{"formula": "Na4BrCl3", "sg": "Pm-3m", "xc": "r²SCAN", "minimum Na–Br interatomic distance [Å]": 2.85, "minimum Na–Cl interatomic distance [Å]": 2.85}
{"formula": "SrFeAl9 intermetallic", "sg": "P63/mmc, no. 194", "xc": "r²SCAN", "calculated energy gap [eV]": 0.00}
{"formula": "lithium palladium fluoride (LiPdF3)", "sg": "Immm, no. 71", "xc": "r²SCAN shifted to the HSE06 gap", "static index of refraction (electronic only)": 1.68, "high-frequency dielectric constant": 2.82, "n(589 nm)": 1.71, "birefringence in the long-wavelength limit": 0.086, "double refraction for 589 nm light": 0.088, "direct absorption onset at α = 1 μm⁻¹ [eV]": 3.97}
{"formula": "Mg2Cu5Zn intermetallic", "sg": "P4/mmm, no. 123", "xc": "r²SCAN", "real part of the dielectric function at 633 nm": -14, "imaginary part of the dielectric function at 633 nm": 2.0}
{"formula": "ordered Mg0.5Zn0.5In", "sg": "R-3m, no. 166", "xc": "r²SCAN", "L*": 94, "a* coordinate in CIELAB color space": 0.00, "yellowness (b*)": -1, "CIELAB chroma": 1}
{"formula": "HgHI", "sg": "C2, no. 5", "xc": "r²SCAN+rVV10", "principal EFG component V_zz at the H site [×10²¹ V/m²]": 3.22, "η_Q(H)": 0.00, "H quadrupolar coupling magnitude [MHz]": 0.222, "highest pure quadrupole resonance frequency of hydrogen [MHz]": 0.167, "principal EFG component V_zz at the I site [×10²¹ V/m²]": 19.8, "η_Q(I)": 0.68}
{"formula": "Y3AlN", "sg": "Cmcm", "xc": "r²SCAN", "ħω_p [eV]": 2.24, "rms band velocity at the Fermi level [×10⁵ m/s]": 3.45, "interconnect figure of merit ρλ [×10⁻¹⁶ Ω m²]": 41.9, "minimum plasma energy ħω_p [eV]": 0.75, "highest plasma frequency ω_p in any direction [eV]": 3.71, "product of resistivity and electron mean free path along the most favourable axis [×10⁻¹⁶ Ω m²]": 16.7}
{"formula": "Mg3ZrZn4 intermetallic", "sg": "P4/mmm, no. 123", "xc": "r²SCAN", "spectral width of the indefinite-permittivity range [eV]": 0.00, "interband ε_2 averaged over 800–2500 nm": 33}
{"formula": "Ca4CuAu3 intermetallic", "sg": "Pmm2, no. 25", "xc": "r²SCAN", "minimum Cu–Au interatomic distance [Å]": 2.65, "distance between nearest gold atoms [Å]": 2.87, "minimum Ca–Cu interatomic distance [Å]": 3.01, "minimum Ca–Au interatomic distance [Å]": 3.03}
{"formula": "inverse Heusler GaRhMn2", "xc": "r²SCAN", "σ_abs/V for a small spherical nanoparticle in water at λ = 400–700 nm [μm²/μm³]": 13, "σ_abs/V for a small spherical nanoparticle in water at λ = 700–1350 nm [μm²/μm³]": 7.9}
{"formula": "gold antimonide (Au7Sb3)", "sg": "Immm, no. 71", "xc": "r²SCAN", "formation enthalpy [eV/atom]": 0.03}
{"formula": "ZnSb2O3Br2", "sg": "P-1", "xc": "r²SCAN+rVV10", "hull distance [meV/atom]": 0.0, "crystal binding energy relative to isolated atoms [eV/atom]": 3.66, "calculated density [g cm⁻³]": 5.07, "E_form (SOC) [eV/atom]": -1.305}